crystal; case; functional; remark; result
gaseous SiMeBr3; name: tribromo(methyl)silane; G0W0@ωB97X-D3(BJ)//ωB97X-D3(BJ); -; EB of occupied level 7 (numbered from the HOMO, degenerate levels grouped) 17.1 eV
gaseous Sb(OMe); name: methoxoantimony; G0W0@ωB97X-D3(BJ)//ωB97X-D3(BJ); not checked against measurements; "EB of occupied level 7 (numbered from the HOMO, degenerate levels grouped) 14.4 eV; EB of occupied level 8 (numbered from the HOMO, degenerate levels grouped) 15.3 eV; EB of occupied level 9 (numbered from the HOMO, degenerate levels grouped) 15.5 eV; EB of occupied level 10 (numbered from the HOMO, degenerate levels grouped) 17.0 eV; EB of occupied level 11 (numbered from the HOMO, degenerate levels grouped) 17.8 eV; EB of occupied level 12 (numbered from the HOMO, degenerate levels grouped) 22.2 eV"
gaseous IrO2I2; name: diiododioxoiridium; G0W0@ωB97X-D3(BJ)//ωB97X-D3(BJ); not checked against measurements; "EB of occupied level 7 (numbered from the HOMO, degenerate levels grouped) 11.7 eV; EB of occupied level 8 (numbered from the HOMO, degenerate levels grouped) 12.1 eV; EB of occupied level 9 (numbered from the HOMO, degenerate levels grouped) 12.2 eV; EB of occupied level 10 (numbered from the HOMO, degenerate levels grouped) 12.6 eV; EB of occupied level 11 (numbered from the HOMO, degenerate levels grouped) 12.6 eV; EB of occupied level 12 (numbered from the HOMO, degenerate levels grouped) 13.2 eV"
gaseous SnH2Cl; name: chlorodihydridotin; G0W0@ωB97X-D3(BJ)//ωB97X-D3(BJ); not checked against measurements; "EB of occupied level 7 (numbered from the HOMO, degenerate levels grouped) 12.8 eV; EB of occupied level 8 (numbered from the HOMO, degenerate levels grouped) 12.9 eV; EB of occupied level 9 (numbered from the HOMO, degenerate levels grouped) 16.5 eV; EB of occupied level 10 (numbered from the HOMO, degenerate levels grouped) 17.2 eV; EB of occupied level 11 (numbered from the HOMO, degenerate levels grouped) 24.6 eV"
gaseous Si(NMe2)(OEt); name: (dimethylamido)(ethoxo)silicon; G0W0@ωB97X-D3(BJ)//ωB97X-D3(BJ); -; "EB of occupied level 7 (numbered from the HOMO, degenerate levels grouped) 14.0 eV; EB of occupied level 8 (numbered from the HOMO, degenerate levels grouped) 14.1 eV; EB of occupied level 9 (numbered from the HOMO, degenerate levels grouped) 14.4 eV; EB of occupied level 10 (numbered from the HOMO, degenerate levels grouped) 15.3 eV; EB of occupied level 11 (numbered from the HOMO, degenerate levels grouped) 15.6 eV; EB of occupied level 12 (numbered from the HOMO, degenerate levels grouped) 15.9 eV"
gaseous Cu(NEtMe); name: (ethylmethylamido)copper; G0W0@ωB97X-D3(BJ)//ωB97X-D3(BJ); not checked against measurements; "EB of occupied level 7 (numbered from the HOMO, degenerate levels grouped) 12.1 eV; EB of occupied level 8 (numbered from the HOMO, degenerate levels grouped) 13.0 eV; EB of occupied level 9 (numbered from the HOMO, degenerate levels grouped) 13.8 eV; EB of occupied level 10 (numbered from the HOMO, degenerate levels grouped) 14.5 eV; EB of occupied level 11 (numbered from the HOMO, degenerate levels grouped) 14.9 eV; EB of occupied level 12 (numbered from the HOMO, degenerate levels grouped) 15.3 eV"
gaseous Mo(NtBu)2Cl; name: bis(tert-butylimido)chloromolybdenum; G0W0@ωB97X-D3(BJ)//ωB97X-D3(BJ); not checked against measurements; "EB of occupied level 7 (numbered from the HOMO, degenerate levels grouped) 12.2 eV; EB of occupied level 8 (numbered from the HOMO, degenerate levels grouped) 12.5 eV; EB of occupied level 9 (numbered from the HOMO, degenerate levels grouped) 12.8 eV; EB of occupied level 10 (numbered from the HOMO, degenerate levels grouped) 13.0 eV; EB of occupied level 11 (numbered from the HOMO, degenerate levels grouped) 13.3 eV; EB of occupied level 12 (numbered from the HOMO, degenerate levels grouped) 14.1 eV"
gaseous pyrimidine; -; G0W0@ωB97X-D3(BJ)//ωB97X-D3(BJ); -; "EB of occupied level 7 (numbered from the HOMO, degenerate levels grouped) 16.3 eV; EB of occupied level 8 (numbered from the HOMO, degenerate levels grouped) 17.3 eV; EB of occupied level 9 (numbered from the HOMO, degenerate levels grouped) 18.3 eV"